Simulation summary

rhombohedral NiPtAl$_5$ (space group R3m, #160); r2SCAN meta-GGA (remark: doubtful: it includes the strain energy of another functional's geometry); formation energy: -0.35 eV/atom
MgZnO2 (space group Cm), Cm order with 50% unlike pairs; DFT (PBEsol); formation energy: -2.10 eV/atom
cubic CoFeCr$_4$S$_8$ (space group F-43m, #216); MACE-MPA-0 (machine-learned potential) (remark: not the ground state); formation energy: -0.55 eV/atom
tetragonal CdZnO$_2$ (space group P-4m2, #115); HSE06 hybrid DFT; calculated smallest direct gap: 1.409 eV
Al3PAs2 (space group I-4m2); PBE+D3(BJ); formation energy: -0.47 eV/atom
Sn2InTaO6 (space group P4/mmm); DFT (PBE); density: 7.443 g/cm³; mean distance to the nearest neighbour: 2.164 Å; lattice constant a: 4.106 Å; lattice constant c: 8.328 Å; mean distance from the Sn site to its 12 nearest neighbours: 2.929 Å
cubic NiV$_2$ (space group Fm-3m, #225); PET-OMat-S (machine-learned potential); lowest optical phonon at the zone centre (negative if imaginary): 216.4 cm⁻¹
rhombohedral Mg$_2$NCl (space group R-3m, #166); DFT (PBEsol); electron effective mass: 0.24 m_e